formula & symmetry & system & theory & remark & result \\
\hline
(110) AgCu$_{9}$ surface & Pmmm, #47 & 8.3 Å slab & r²SCAN & doubtful & density of states within about 0.2 eV of the Fermi level 0.363 states/eV per atom \\
Rh & Fm-3m & (001) surface, 5.7 Å film & GGA-PBEsol & - & density of states within about 0.2 eV of the Fermi level 1.523 states/eV per atom \\
CeRuSn & C2/m & (001) surface, 14.4 Å film & r2SCAN+rVV10 & - & density of states within about 0.2 eV of the Fermi level 0.868 states/eV per atom \\
MnPt6Ni5 & P2/m & (001) surface, 12.9 Å film & HISS & doubtful: the cells may be in different spin or electronic states, so their differences needn't come from the stated change & density of states within about 0.2 eV of the Fermi level 0.245 states/eV per atom; spin polarisation near the Fermi level -1.58 % \\
Cu2In2Sb & C2/m & (100) surface, 12.9 Å film & HSE06 & - & density of states within about 0.2 eV of the Fermi level 0.368 states/eV per atom \\
Sc$_{2}$Zn & I4/mmm, #139 & - & LDA & - & density of states within about 0.2 eV of the Fermi level 1.427 states/eV per atom; mean Fermi velocity 1.797 10⁵ m/s \\
(100) W$_{5}$Mo$_{4}$ surface & I4/mmm, #139 & 14.1 Å slab & HSEsol & - & density of states within about 0.2 eV of the Fermi level 0.632 states/eV per atom \\
BaPdAs & - & slab model of the (11-20) surface, thickness ~9 Å, Co replacing the outermost Pd atoms & r²SCAN & - & density of states within about 0.2 eV of the Fermi level 0.427 states/eV per atom; spin polarisation near the Fermi level -7.14 %; largest spin moment on one atom 1.909 μB \\